DFT-PBEsol run on potassium lithium magnesium sulfide KLiMgS2 (space group I-4m2) finished: static refractive index n(0) averaged over directions = 1.955, birefringence (n_e − n_o) = -0.078
optB86b-vdW run on intermetallic MgCuAl (space group Imma) finished: calculated E_gap = 0.0 eV
SOGGA run on calcium nitride Ca3N2 (space group P-3m1), under biaxial strain of +2.4% in the (10-10) plane finished: minimum optical phonon frequency ω_min at the Γ point (imaginary modes negative) = 107.2 cm^-1
CHGNet 0.3.0 (machine-learned potential) run on In4AlPAs4 (space group Imm2), at 4.5 GPa (remark: without LO-TO splitting) finished: highest-frequency Γ mode without LO–TO splitting = 300 cm^-1
DFT-PBEsol run on WTi2S5Te (space group P3m1) finished: net magnetic moment μ = 0.0 μ_B/atom
SevenNet-l3i5 (machine-learned potential) run on Y6BiO12 (space group R-3) finished: heat of formation = -3.0 eV per atom
PET-MAD-S 1.6 (machine-learned potential) run on In4Al2PN5 (space group P3m1) finished: minimum optical phonon frequency ω_min at the Γ point (imaginary modes negative) = 45.87 cm^-1
PET-MAD-S 1.6 (machine-learned potential) run on Ga4AlN2P3 (space group R3m) (remark: without LO-TO splitting) finished: highest-frequency Γ mode without LO–TO splitting = 710 cm^-1
DFT-r2SCAN run on vanadium iron oxide VFeO3 (space group R3c) finished: net magnetic moment μ = 1.2 μ_B/atom; vs experiment: VFeO3 (phase not stated): saturation moment per atom 0.03 μB (4.2 K, at 11 kG, weak net moment, vibrating coil magnetometer)
PET-OMat-S (machine-learned potential) run on MoRhPt2Al4 (space group P4mm) finished: cell volume per atom = 15 Å^3/atom
DFT-r2SCAN run on RbNaH2I4 (space group I222) finished: static dielectric constant ε_0 = 9
MACE-MPA-0 (machine-learned potential) run on CdInAsS (space group R3m) finished: heat of formation = -0.4 eV per atom
DFT-PBEsol run on lead cadmium selenide PbCdSe2 (space group P-4m2) finished: heat of formation = -0.4 eV per atom
HSEsol run on NbCu2 (space group I4/mmm) finished: cell volume per atom = 13 Å^3/atom
DFT (LDA) run on Cu2ZrBi2 (space group P-3m1) finished: incompressibility = 50 GPa
PET-OMAD-S (machine-learned potential) run on cadmium mercury zinc selenide CdHgZn2Se4 (space group I-4) finished: minimum optical phonon frequency ω_min at the Γ point (imaginary modes negative) = 39.74 cm^-1
DFT-PBEsol run on SnGeSiN4 (space group Imma) (remark: without LO-TO splitting) finished: highest-frequency Γ mode without LO–TO splitting = 817 cm^-1
DFT-PBEsol run on Ga2AlPAs2 (space group I-4m2) finished: incompressibility = 75 GPa
DFT-PBEsol run on barium molybdenum oxide BaMo2O4 (space group Cmcm) finished: heat of formation = -1.9 eV per atom
HISS+SOC run on intermetallic CaLaIr (space group I4mm) finished: calculated E_gap = 0.0 eV
optB88-vdW run on strontium telluride SrTe (space group P63/mmc), at 6 GPa finished: cell volume per atom = 33 Å^3/atom
DFT-PBEsol run on intermetallic TiZrAg (space group I4mm) finished: cell volume per atom = 19 Å^3/atom
DFT-r2SCAN run on Ba3Y4O9 (space group R3) (remark: doubtful) finished: cell volume per atom = 17 Å^3/atom
rVV10 run on Mo3S2Se4 (space group P-3m1) finished: cell volume per atom = 20 Å^3/atom
DFT-r2SCAN run on BaZnGaSn2 (space group I-4m2) finished: cell volume per atom = 27 Å^3/atom
r²SCANh run on scandium yttrium aluminum nitride Sc2YAlN4 (space group P3m1), lattice parameters set to Sc2InAlN4 values finished: calculated E_gap = 3.5 eV
DFT-r2SCAN run on Ti4C2SbTe (space group P-6m2) finished: e-ph resistivity at 300 K (I ∥ ab) = 29.50 micro-ohm cm, phonon-limited resistivity along the c axis at 300 K = 49.05 micro-ohm cm, electron-phonon coupling constant λ = 0.448, conduction-electron mean free path at 300 K = 5.053 nm
r²SCAN+D3(BJ)-ATM run on Sb4O7 (space group P-1) finished: cell volume per atom = 15 Å^3/atom
DFT-r2SCAN run on strontium aluminum telluride SrAl2Te4 (space group I422) finished: average high-frequency dielectric constant = 6.414, static refractive index n(0) averaged over directions = 2.533
DFT-PBEsol run on RbKLi2Se2 (space group P4mm), +3% biaxial strain in the (110) plane finished: cell volume per atom = 26 Å^3/atom
DFT-PBEsol run on Be2Ge2PAs3 (space group C2) finished: cell volume per atom = 19 Å^3/atom
DFT-PBEsol run on Zr2PdAuCu2In2 (space group P-4m2) finished: cell volume per atom = 17 Å^3/atom